Calculated properties

[PET-MAD, by classical dynamics] Cs2Ag2SnS4 (P2/c), element: Ag, temperature: 600, vacancies: 0: universal-potential MD activation energy Q for silver diffusion in the ideal crystal = 0.93 eV